Calculated properties

[GGA-PBEsol] TaNbMoMn (F-43m): lowest ω_opt(Γ) (< 0 if imaginary) = 192.6 1/cm
[GGA-PBEsol] Co₃Ni₂Pt (I4₁/amd, no. 141): lowest ω_opt(Γ) (< 0 if imaginary) = 90.13 1/cm
[PET-MAD-S 1.6 (machine-learned potential)] AlAs₃GaIn (P3m1, no. 156): lowest ω_opt(Γ) (< 0 if imaginary) = 48.42 1/cm
[GGA-PBEsol] Au₂Zn₄Zr₃ (C2/m, no. 12): lowest ω_opt(Γ) (< 0 if imaginary) = 74.92 1/cm
[GGA-PBEsol] SSe₂Sr₃ (Immm, no. 71): lowest ω_opt(Γ) (< 0 if imaginary) = 90.18 1/cm, average high-frequency dielectric constant = 5.238, polarization-averaged long-wavelength refractive index = 2.289
[Stillinger-Weber (force field)] HgSeTe₄Zn₄ (Cm, no. 8): lowest ω_opt(Γ) (< 0 if imaginary) = 41.59 1/cm
[PET-OMat-S (machine-learned potential)] Co₂Ge₄Hf₃ (C2/m, no. 12): lowest ω_opt(Γ) (< 0 if imaginary) = 60.84 1/cm
[PET-MAD-S 1.6 (machine-learned potential)] Zn2ZrF8 (C2/m): lowest ω_opt(Γ) (< 0 if imaginary) = 78.47 1/cm
[PET-MAD-S 1.6 (machine-learned potential)] Ag₂RaS₄Sn (I222, no. 23): lowest ω_opt(Γ) (< 0 if imaginary) = 37.93 1/cm
[GGA-PBEsol] Al₂In₃P₅ (C2, no. 5): lowest ω_opt(Γ) (< 0 if imaginary) = 79.76 1/cm
[GGA-PBEsol] BaMgZn2Ga2 (P-3m1): lowest ω_opt(Γ) (< 0 if imaginary) = 62.68 1/cm
[GGA-PBEsol] LaNi3Zn2 (Cmcm): lowest ω_opt(Γ) (< 0 if imaginary) = 62.94 1/cm
[MACE-MPA-0 (machine-learned potential)] MnRuNiGa (F-43m): lowest ω_opt(Γ) (< 0 if imaginary) = 185.5 1/cm
[EAM (force field)] Co₂Mo (P6₃/mmc, no. 194): lowest ω_opt(Γ) (< 0 if imaginary) = 40.63 1/cm
[PET-OMAD-S (machine-learned potential)] Ag2GeSTe2 (Cmc21): lowest ω_opt(Γ) (< 0 if imaginary) = 29.54 1/cm
[SevenNet-l3i5 (machine-learned potential)] MgNiPt₂ (I4/mmm, no. 139): lowest ω_opt(Γ) (< 0 if imaginary) = 102.9 1/cm
[EAM (force field)] CoNi₃Pd (R3m, no. 160): lowest ω_opt(Γ) (< 0 if imaginary) = 63.77 1/cm
[EAM (force field)] CuNiPd (I4mm, no. 107): lowest ω_opt(Γ) (< 0 if imaginary) = 128.0 1/cm
[GGA-PBEsol] Br₄I₂Rb₂Ti (C2/m, no. 12): lowest ω_opt(Γ) (< 0 if imaginary) = 12.26 1/cm
[GGA-PBEsol] GaMnV (I4mm, no. 107): lowest ω_opt(Γ) (< 0 if imaginary) = 185.5 1/cm
[GGA-PBEsol] Co₄NiPd (P3m1, no. 156): lowest ω_opt(Γ) (< 0 if imaginary) = 66.56 1/cm
[GGA-PBEsol] Ca₂GaIr₂ (Immm, no. 71): lowest ω_opt(Γ) (< 0 if imaginary) = 86.63 1/cm
[PET-OMat-S (machine-learned potential)] Ni₂SiSr (Pmmn, no. 59): lowest ω_opt(Γ) (< 0 if imaginary) = 58.79 1/cm
[GGA-PBEsol] IrV₉ (C2/m, no. 12): lowest ω_opt(Γ) (< 0 if imaginary) = 148.5 1/cm
[PET-MAD-S 1.6 (machine-learned potential)] AsSZr (Immm, no. 71): lowest ω_opt(Γ) (< 0 if imaginary) = 104.1 1/cm
[PET-OMat-S (machine-learned potential)] CoNi₂Pt₃ (Cmmm, no. 65): lowest ω_opt(Γ) (< 0 if imaginary) = 76.96 1/cm
[GGA-PBEsol] La₂Se₅Sn (Pbam, no. 55): lowest ω_opt(Γ) (< 0 if imaginary) = 50.36 1/cm
[GGA-PBEsol] F₅KZr (Immm, no. 71): lowest ω_opt(Γ) (< 0 if imaginary) = 34.60 1/cm
[GGA-PBEsol] Co₂Sb₂Sr (I4/mmm, no. 139): lowest ω_opt(Γ) (< 0 if imaginary) = 64.74 1/cm
[SevenNet-0 (machine-learned potential)] HfN₄Ti₄ (I4/m, no. 87): lowest ω_opt(Γ) (< 0 if imaginary) = 121.6 1/cm
[GGA-PBEsol] AgBaNaSe₄Sn (I4̄, no. 82): lowest ω_opt(Γ) (< 0 if imaginary) = 31.15 1/cm
[SevenNet-0 (machine-learned potential)] Ti2VSi6 (C222): lowest ω_opt(Γ) (< 0 if imaginary) = 117.0 1/cm